With DFT-r2SCAN, we obtain for L21 MnCo2Si a density of states within about 0.4 eV of the Fermi level of 0.303 states/eV per atom, a spin polarisation near the Fermi level of 85.84 % and a largest spin moment on one atom of 3.153 μB. As measured, it has an ordered moment of 3.6 μB (L21, for Mn).
With r2SCAN+rVV10, we obtain for ordered NbWSe0.5Te3.5 [#156] a density of states within about 0.4 eV of the Fermi level of 0.476 states/eV per atom.
With OFR2, we obtain for Ca2Au3InAl4 [#115] a density of states within about 0.4 eV of the Fermi level of 0.399 states/eV per atom.
With DFT-PBEsol, we obtain for Si at the Al position (Si_Al) in L21 ScPd2Al (1/8 substitution) a density of states within about 0.4 eV of the Fermi level of 0.499 states/eV per atom.
Calculations on the neutral Sb vacancy (V_Sb) (site 1 of 3) in Sb3AsTe3 [#12] (42-atom simulation cell) with HSE06+D3(BJ) yield a density of states within about 0.4 eV of the Fermi level of 0.175 states/eV per atom.
With SCAN+rVV10, we obtain for Y2Ni4GeSb3 [#115] a density of states within about 0.4 eV of the Fermi level of 0.458 states/eV per atom.
With WC, we obtain for the neutral Ba vacancy (V_Ba) in Ba2CaBiO6 [#148] (30-atom simulation cell) a density of states within about 0.4 eV of the Fermi level of 0.976 states/eV per atom.
With BLYP, we obtain for Ir at the Pt position (Ir_Pt) (next to 12 Pt) in RhPt4 [#166] (1/28 substitution) a density of states within about 0.4 eV of the Fermi level of 1.554 states/eV per atom.
Calculations on Sr2Pt3InGe4 [#115] with HSE12 yield a density of states within about 0.4 eV of the Fermi level of 0.313 states/eV per atom.
With DFT-r2SCAN, we obtain for Sr2RuCoSi2 [#115] a density of states within about 0.4 eV of the Fermi level of 0.544 states/eV per atom.
With optPBE-vdW, we obtain for the neutral Rh vacancy (V_Rh) (site 3 of 3) in Rh5Ni2 [#139] (35-atom simulation cell) a density of states within about 0.4 eV of the Fermi level of 1.581 states/eV per atom, a spin polarisation near the Fermi level of -8.65 % and a largest spin moment on one atom of 0.389 μB.
With TASK, we obtain for Ge at the Si position (Ge_Si) (site 4 of 7) in Si6C [#119] (doped with 4.17% germanium) a density of states within about 0.4 eV of the Fermi level of 0.020 states/eV per atom.
Calculations on B at the C position (B_C) (site 1 of 2) in Ti4C3As [#194] (doped with 16.7% boron) with DFT-HSE06 yield a density of states within about 0.4 eV of the Fermi level of 0.279 states/eV per atom.
Calculations on Cl at the Se position (Cl_Se) in 2H-niobium(IV) selenide (1/16 substitution) with DFT (LDA) (remark: doubtful: the cells may differ in a second way, such as a distortion that only some of them made, so their differences needn't come from the stated change) yield a density of states within about 0.4 eV of the Fermi level of 0.640 states/eV per atom.
With DFT (LDA), we obtain for Cu substituting for Pt in NbRuPt2 [P4/mmm] (25% Cu) a density of states within about 0.4 eV of the Fermi level of 0.428 states/eV per atom.
Calculations on Zn at the Co position (Zn_Co) in Heusler Co2FeSi (1/16 substitution) with HSEsol yield a density of states within about 0.4 eV of the Fermi level of 0.129 states/eV per atom, a spin polarisation near the Fermi level of 73.59 %, a net spin moment of the cell of 47 μB and a largest spin moment on one atom of 3.319 μB.